compound	space group	system	method	remark	result
baddeleyite-type HfO₂	-	La substitutional on Hf (La_Hf), charge 0, spin 1/2, about C1 symmetry, nucleus: Hf with 7 O at 2.02 to 2.46 Å, 2.04 Å from the atom with the most spin	DD-PBE0 on HSE06 geometries	the isotropic part lacks core polarization	Hf-177 isotropic HFCC -21.7 MHz; ¹⁷⁷Hf dipolar HFC A_dip (A∥ = A_iso + 2A_dip) -0.94 MHz
CHCCHCHC adsorbed on Al-terminated γ-TiAl(110)	-	-	RPBE//rev-vdW-DF2	the same calculation in rev-vdW-DF2 missed its lab check	ΔEf [CH₄(g)/H₂(g) reference] 6.93 eV
amorphous In-Ga-Zn oxide (In:Ga:Zn = 10:1:1)	-	H atom (of a hydroxyl; nearest O at 0.974 and 2.40 Å; its O has In at 2.24 Å (which has 5 O), In at 2.29 Å (6 O), In at 2.34 Å (6 O)) at interstitial H (charge +1; as a hydroxyl; nearest metals In at 2.6 Å, In at 2.7 Å, In at 2.8 Å, Ga at 3.0 Å and In at 3.2 Å)	DFT (r2SCAN)	such values missed their lab check, which had only other elements; a learned potential made the glass	²H quadrupolar coupling constant (C_Q) 0.279 MHz; quadrupolar asymmetry 0.04
low-density a-InGaZnO₄ (ρ = 5.53 g/cm³)	-	O atom (neighbours Ga at 1.89 Å (which has 4 O), In at 2.10 Å (5 O), In at 2.11 Å (6 O)), melt-quench model no. 2, without defects, 1 eV smearing, energy calibration from the experimental ZnO peak position	LAK with a full core hole on r2SCAN geometries	such values missed their lab check; a learned potential made the glass	onset energy of the oxygen K-edge NEXAFS spectrum at the 0.25 Mb level 531.87 eV; normalized first moment of the O K-edge XAS spectrum over 528–548 eV 538.30 eV; O K-edge XAS peak position (1st of 4 peaks) 533.4 eV; absorption peak position E_peak at the O K edge (peak 2 of 4) 536.8 eV; position of the 3rd of 4 oxygen K-edge X-ray absorption peaks 539.5 eV; energy of the 4th of 4 peaks in the oxygen K-edge X-ray absorption spectrum 547.0 eV
amorphous Al₂O₃ film surface with an areal OH density of 7.2/nm²	-	reaction O-H* + Ru(EtCp)2 → O-Ru(EtCp)* + EtCpH (Ru(EtCp)2 = bis(ethylcyclopentadienyl)ruthenium) at a full inhibitor layer of bis(dimethylamino)dimethylsilane (bound by SiMe2(NMe2)2 + H* → SiC4H12N* + C2H7N; 1.8 per nm²), A = 1.11 nm², P = 10 Pa	transition-state theory on rev-vdW-DF2//r2SCAN+rVV10	not checked against measurements; one patch of a glass that a learned potential made; the slab has a lower form; with estimated vibrations	log10(net TOF / s⁻¹) at 150 °C, without competing reactions -36.1; log10(net TOF / s⁻¹) at 250 °C, without competing reactions -29.7; log10(net TOF / s⁻¹) at 350 °C, without competing reactions -25.3
the reaction Ru(cyclo[C(C(CH3)2)CHCHC(CH3)CHCH])(chd)* → Ru(chd)* + cyclo[C(C(CH3)2)CHCHC(CH3)CHCH]* on Ru(10-11)	-	chd: 1,3-cyclohexadiene	rev-vdW-DF2	this method puts whole depositions too far uphill	ΔEr (each adsorbed species calculated separately) -0.91 eV
aqueous-phase reaction between CH₃C(O)OOH and GeHF₂(GeH₃) forming CH₃COOH and GeHF₂(OGeH₃)	-	undissociated solutes at 1 mol L⁻¹ in pure water, no explicit solvent molecules	r2SCAN-D4/SMD//B3LYP-D4	checked against only a few measurements	ΔG_rxn at 25 °C -356.4 kJ/mol
interstitial H near the interface of SiO₂ on the polar faces of 4H-SiC	-	4.6 Å into the 4H-SiC from interface 1, the Si face, (0001), of 4H-SiC against SiO2, bonded to 1 C + 1 Si at charge +1, bonded to 3 Si at charge -1	TASK	one site in one model; shallow levels aren't counted; its depth differs with its charge	favored charge state with the Fermi energy at the 4H-SiC VBM 1 e; stable charge state at the CBM of 4H-SiC -1 e
slab model of the monoclinic ZrO₂ (111) surface (P21/c, free-standing, 5 cation layers)	-	surface oxygen replaced by fluorine (2 F per O), 1 O exchanged per side per 49 Å²	LDA on r2SCAN+rVV10 geometries	not checked against measurements	surface energy per unit area (mean of both faces, relative to the crystal and free HF and H2O at 0 K) 0.75 J/m^2; formation energy relative to bulk monoclinic P21/c and gas-phase HF and H₂O at 0 K 231.4 meV per cation; reaction energy relative to the bare film per O replaced by 2 F, consuming HF and releasing H₂O (negative if favorable) -2.371 eV; unsigned vacuum potential jump ΔV_vac between opposite faces 0.00 eV
the gas-phase ion-pair formation e⁻ + Ti(NH2) → Ti⁺ + NH2⁻ + e⁻	-	-	ωB97M-V//ωB97X-D3(BJ)	not checked against measurements; unsure, as CCSD(T) disagrees	thermochemical threshold at 0 K 9.20 eV
decomposition of surface-bound Ru(CH₃)F₄ to surface-bound RuF₄ and CH₃ on aluminum-terminated RuAl(100)	-	-	RPBE//rev-vdW-DF2	this method puts whole depositions too far uphill	ΔEr (each adsorbed species calculated separately) -0.30 eV
an adlayer of SiH on Si-terminated tetragonal MoSi2(112)	-	1.24 nm² cell	RPBE//rev-vdW-DF2	not checked against measurements; the surface itself rearranges; at best metastable in rev-vdW-DF2	mean formation energy per adsorbate at 12.1 per nm², against SiH₄(g) and H₂(g) 0.21 eV; mean formation energy per adsorbate at 12.9 per nm², against SiH₄(g) and H₂(g) 0.24 eV
bare Si(100) p(2×2) surface with tilted dimers	-	surface Si atom (bonded to 3 Si, and to C of the adsorbate; 0.2 Å below the adsorbate-free surface's top heavy atom) beside reacted GaEt3 (split into C4H10Ga (on Si) and C2H5 (on Si)), at a coverage of 0.85/nm²	HSE06 ΔSCF on r2SCAN+rVV10 geometries	its lab check passed, but had no case like this; other products may be lower	EB(Si 2p3/2) (adsorbate-free surface E_vac = 0, calibrated to one experimental line) 104.67 eV; EB(Si 2p3/2) − EB(substrate Si 2p3/2) 0.38 eV
InGaZnO4 (R3m) with Nb on 6.25% of the Ga sites (7.7×10²⁰ cm⁻³)	-	crystal with Ga and Zn in separate layers, periodic array of neutral dopants, at the undoped r2SCAN lattice, site symmetry m, no spin-orbit coupling	LAK on r2SCAN geometries	not checked against measurements; another form is close in energy, and other methods may prefer it	folding-corrected band slope dE/dk at the Fermi surface relative to the undoped band's 0.97; spectral weight of the band crossing EF after unfolding 97 %; Nb band character at EF 1.1 %; wavefunction weight of the undoped band on the replaced atom at kF 1.0 %
gaseous Hf(EtCp)⁻	-	triplet, anion of: (ethylcyclopentadienyl)hafnium	r2SCAN-D4//ωB97X-D3(BJ)	a ground state's spin is unsure	singlet–triplet splitting ΔEST (singlet minus triplet, no ZPE) 0.32 eV
gas-phase reaction BMe2(NHtBu) → BMe2 + NHtBu	-	-	PBE0-D3(BJ)	-	d(B-N) to the leaving ligand in the reactant 1.401 Å; cumulative Wiberg-Mayer bond order of the leaving ligand to the remaining fragment 1.37; relaxed force constant of the cleaved bond, before cleavage 622 N/m; net Bader charge on the leaving group in the reactant -0.72 e; electronic dissociation energy to unrelaxed fragments 566 kJ/mol
3-atom cluster of copper on an α-cristobalite SiO₂(101) slab terminated with 4.9 single silanols nm⁻²	-	lowest-lying isomer found, unreacted with the support	r2SCAN+rVV10	this method missed its lab check; may include a change of the surface itself	Eb/n relative to isolated adatoms (positive = attractive) 1.22 eV; binding energy of one atom to the rest of the adsorbed cluster, relative to an isolated adatom (positive if bound) 1.38 eV; E_form per atom (vs. bulk metal) 2.23 eV; per-atom atomisation energy of the adsorbed cluster into gas-phase atoms, leaving the clean slab 1.90 eV
bare Ru(0001) versus methylated amorphous SiO₂ (SiOCH model) with 2.8 Si-CH₃ per nm² and 1.4 OH per nm²	-	initial uptake of tricarbonyl(trimethylenemethane)ruthenium after the inhibitor 3-hexyne (100 Pa; a full layer wherever it stays), under 10 Pa of precursor	transition-state theory on r2SCAN+rVV10 (no better than guessing on published processes)	this method missed its lab check on sticking probabilities; first steps on ideal surfaces, not a film's selectivity; one patch of a glass that a learned potential made; the limits are for a further step that takes 1 s or no time; the slab may have a lower form; this approach missed its lab check on selectivity; uptake on Ru(0001) is rough; uptake on SiOCH may be too low	lower limit of log_10[R_uptake(Ru(0001))/R_uptake(SiOCH)] at 250 °C -9.1; lower limit of log_10[R_uptake(Ru(0001))/R_uptake(SiOCH)] at 350 °C -7.7; upper estimate of log10 of the uptake rate on Ru(0001) relative to SiOCH at 250 °C -7.7; upper estimate of log10 of the uptake rate on Ru(0001) relative to SiOCH at 350 °C -4.4
dissociation of cyclo[CH₂CH₂CH₂CHCH₂CH₂CHCH]* into COD* and H* on the Rh(111) surface	-	cod: 1,5-cyclooctadiene	harmonic transition-state theory on RPBE//rev-vdW-DF2	-	log10 k_fwd (s⁻¹) at 200 °C 8.7; log10 k_fwd (s⁻¹) at 300 °C 9.5; log10 k_fwd (s⁻¹) at 400 °C 10.0; log10 of the reverse rate coefficient in s⁻¹ per surface site at 300 °C, for unit coverages of the reacting species 6.4
gas-phase ligand-exchange reaction GeH₄ + Zn(C₂H₅)₂ → GeH₃CH₂CH₃ + ZnH(C₂H₅)	-	-	ωB97X-D3(BJ)	-	ΔS‡ (298 K, 1 bar, singlet path, vs. separated reactants) -157.3 J/(mol K); ΔZPE‡ (singlet, relative to separated reactants) 4.4 kJ/mol
one Pd atom on free-standing monolayer 1H-WSe2 with one Se vacancy in the upper face	-	-	RPBE on r2SCAN+rVV10 geometries	the same calculation in r2SCAN+rVV10 missed its lab check	depth of the deepest binding site below the free-atom energy (positive if bound) 3.29 eV; energy at the top of the pass-through barrier, relative to the atom far from the sheet 1.93 eV; energy of the most strongly bound site measured from the adatom state on the pristine sheet -2.13 eV; saddle-point energy for permeation through the sheet, relative to an adatom on the pristine sheet 3.09 eV
substitutional Al on the Ti site in amorphous Ti₄₇N₃₃O₂₀	-	unweighted average over sites	PBEsol on r2SCAN geometries	not checked against measurements; a learned potential made the glass; some hops differ from the host atom's; sites were chosen for an easy hop of the host's atom	solute–vacancy binding energy for an adjacent Ti vacancy (positive = attraction) 0.25 eV; vacancy-hop activation energy relative to Ti self-diffusion (migration barrier difference minus binding energy) -0.90 eV
H₂O* dissociation to OH* + H* on Si-terminated IrSi(011) (cell axes ordered b < a < c)	-	-	harmonic transition-state theory on rev-vdW-DF2	this method missed its lab check on barriers	log10 k_fwd (s⁻¹) at 200 °C 11.5; log10 k_fwd (s⁻¹) at 300 °C 11.6; log10 k_fwd (s⁻¹) at 400 °C 11.7; log10 of the reverse rate coefficient in s⁻¹ per surface site at 300 °C, for unit coverages of the reacting species 3.2; log10 of the fraction of gas-phase collisions with the surface that lead to reaction at 300 °C 0.0
zinc-blende AlP	F-43m	interstitial Co	hybrid DFT (HSE06)	a lower state may be missing; less sure for a partly filled d or f shell; a charge may not be stable; this method missed its lab check	(2+/+) level relative to the valence band maximum 0.05 eV; (2+/+) level's depth below the conduction band minimum 2.24 eV
β-N₄Si₃	-	complex formed by an interstitial H atom and a Si-on-N antisite defect (Hᵢ–Si_N), charge +1, spin 1/2, on the N site with 3 Si at a mean 1.74 Å, about Cs symmetry, nucleus: N with 3 Si at 1.72 to 1.75 Å, 2.9 Å from the atom with the most spin, mean of 2 alike	r2SCAN on HSE06 geometries	this charge is never the stable one; in a test radical the isotropic part was over 25% off the all-electron value	isotropic ¹⁴N hfcc 7.88 MHz; axial part b of the ¹⁴N hyperfine interaction (A∥ = a_iso + 2b) 1.45 MHz
monolayer MoS2	-	etch step F2(g) → 2 F (together on 1 S) (F2 breaking its F-F bond), A = 1.40 nm² per surface cell	ωB97M-V//r2SCAN+rVV10	not checked against measurements	reaction energy from the separated reactants to the product -1.62 eV
V_O in TiN(001)/a-Ta₂O₅/TiN(001) with 5.2×10¹⁴ cm⁻² extra O	-	N = 8.6×10¹³ cm⁻², 2.0 Å from the electrode's outermost plane at interface 1, site with 1 Ta and 1 Ti bonds	hybrid DFT (HSE06)	one site in one model; only its sign was checked against measurements	change in electron barrier height, ΔΦB,n (positive = higher EWF) -0.04 eV
Ir(111)-(2×2) with 0.25 ML of O in fcc sites	-	N atom (bonded to 2 C and Si; one of 2 alike) of intact adsorbed SiMe2(NMe2)2, at a coverage of 0.98/nm²	PBEsol ΔSCF on r2SCAN+rVV10 geometries	its lab check passed, but had no case like this	N 1s core-level binding energy relative to EF (calibrated against one experimental peak) 398.38 eV
clean molybdenum (110) surface	-	reaction [C6H17N2Si]* + Mo(C6H6)2 → [C6H17N2Si]Mo(C6H6)* + C6H6 at a full inhibitor layer of bis(dimethylamino)dimethylsilane (bound by SiMe2(NMe2)2 → SiC6H17N2* + ½ H2; 2.0 per nm²), A = 1.54 nm², P = 10 Pa	transition-state theory on r2SCAN+rVV10	not checked against measurements; a spectator ligand has slipped on or left its metal; from a constrained structure, not a true saddle; with estimated vibrations	base-10 logarithm of the Arrhenius A factor for reaction from the adsorbed precursor state in s⁻¹ at 250 °C 11.8; log10 of the first-order rate constant for reaction of the adsorbed species, in s⁻¹, at 250 °C -11.0
zinc-blende GeSi	F-43m	P on Ge's site, ordered model, charge +1, no free-carrier scattering, 1e20 defects/cm³	PBEsol (partly with r2SCAN force constants) + T-matrix and Boltzmann transport	the same calculation in r2SCAN missed its lab check on dopants that give free carriers; the real, disordered material conducts heat much less well	average phonon-defect scattering rate at 0.5 THz 0.0044 ns⁻¹; average phonon-defect scattering rate at 1 THz 0.072 ns⁻¹; average phonon-defect scattering rate at 1.5 THz 0.40 ns⁻¹; average phonon-defect scattering rate at 2 THz 2.0 ns⁻¹; average phonon-defect scattering rate at 3 THz 32 ns⁻¹; average phonon-defect scattering rate at 4 THz 57 ns⁻¹
(001)-oriented TiO₂/SnO₂ superlattice in the rutile structure	-	3 and 3 cation planes in turn, stress-free, space group Amm2, the ideal rutile cell's axes a ≤ b, single domain at 0 K and fixed strain	r2SCAN+rVV10 with PBEsol's Born charges and ε∞	this method missed its lab check; the cell is polar, so this may be a frozen ferroelectric's response; undoped rutile TiO2 comes out much too soft	out-of-plane dielectric constant between fields of ±1 MV/cm 24.7; change in cross-plane polarization from 0 to 1 MV/cm 2.10 μC/cm2; energy-storage density W at E = 1 MV/cm (E ⊥ layers) 1.05 J/cm³
bare TiN(100)	-	reaction MoO2Cl2 → MoO2Cl* + Cl* at a full inhibitor layer of pyridine (bound by pyridine → C5H4N* + ½ H2; 4.5 per nm²), 1.78 nm² cell, gas at 10 Pa	transition-state theory on r2SCAN+rVV10	not checked against measurements; from a constrained structure, not a true saddle; the adsorbed precursor is ionized, so this holds only at about one per cell; the product can fall back, so it assumes a further step that takes 1 s; the top may be a constrained point on the way into the layer; with estimated vibrations	log10(net TOF / s⁻¹) at 250 °C, without competing reactions 3.6; log10(net TOF / s⁻¹) at 400 °C, without competing reactions -0.2; log10(net TOF / s⁻¹) at 550 °C, without competing reactions -2.7